Calculated properties

1. pirquitasite (silver zinc tin sulfide) in I-4, (100)-oriented surface: r2SCAN+rVV10 E_surf 0.69 J/m^2
2. SrPdO₃ in Pbca: HSE06 calculated band gap 3.26 eV
3. La₁₃Nd₆O₂₈ in P-3m1: r2SCAN crystallographic density Dx 6.81 g/cm3, energy relative to competing phases 55 meV atom⁻¹, DOS at EF 0.05 per eV per atom
4. Lu₂UHfO₈ in I-4: HSE06 magnetization M 0.00 μ_B/atom
5. MgTi4C2N3 in R-3m, (10-110) surface: the study of adsorption in HSE06 (starting from r2SCAN's structures) E_ads(H) from HSE06 -0.58 eV, E_ads(Cl) from HSE06 -0.90 eV, HSE06 adsorption energy difference ΔE_H* − ΔE_Cl* 0.32 eV
6. MnFe₆Si in Pm-3: r2SCAN volume 11.8 Å3/atom
7. beta-gallium(II) sulfide, scheme: MBD-FI, parts: layers: HSE06+TS (on r2SCAN+rVV10's structures) exfoliation energy from HSE06 with the Tkatchenko–Scheffler correction 22.0 meV/Å^2
8. Bi₄AuTe₃ in R-3m: r2SCAN+D4 bulk modulus K 33 GPa
9. Ga13BiAs12 in R3: r2SCAN formation energy from the elements -0.41 eV per atom
10. MgCd3Se4 in P-43m: r2SCAN high-frequency dielectric constant ε∞ (r2SCAN) 5.74
11. monoclinic yttrium oxyhydroxide: r2SCAN, with faces that a learned potential relaxed and DFT didn't 5 nm particle formation energy from slabs optimized with a machine learning potential rather than DFT -2.795 eV per atom
12. TiW2B4 in Immm, (110) surface: r2SCAN E_surf 2.67 J/m^2
13. Ca3Bi2Sc3S4 in P-3m1, (01-13) surface: r2SCAN E_vac − EF 2.84 eV
14. Rh2InGa in Fm-3m, (210) surface: r2SCAN+rVV10 E_surf 1.72 J/m^2
15. Co₂TcO₄(OH)₃ in P-3: r2SCAN+U+rVV10 exfoliation energy per unit area 12.4 meV/Å^2, exfoliation energy without dispersion correction 2.9 meV/Å^2
16. NiAlIO₆ in P4₂nm: HSE06 calculated Eg^dir 3.20 eV, calculated band gap in the presence of spin-orbit coupling 3.18 eV